Calculated properties

According to rev-vdW-DF2, SiBr2 adsorbate on NbSi2(10-12), Si-terminated (remark: this method missed its lab check on binding energies) has a ΔG_ads (harmonic approximation, 200 °C, 10 Pa) of -0.78 eV, a ΔG_ads (harmonic approximation, 300 °C, 10 Pa) of -0.52 eV and a ΔG_ads (harmonic approximation, 400 °C, 10 Pa) of -0.26 eV.

At the r2SCAN meta-GGA level, Al on the Ni sublattice at the Σ9 (221)[1-10] symmetric tilt GB of CsCl-ordered NiAl (interface area per antisite atom A = 0.74 nm²) (remark: not checked against measurements; the cut leaves faces that lie above the crystal's plain ones) shows a Rice-Wang change in work of separation per antisite atom, with the antisite atom at its most stable site on either fracture surface (negative = embrittling) of -0.96 eV, a change in work of separation normalized by interface area, antisite atom at its most stable site on either fracture surface of -0.21 J/m² and a ΔE_seg (free surface) for an antisite atom moving from a bulk NiAl substitutional site to its lowest-energy site on either fracture surface, negative if bound of -2.18 eV.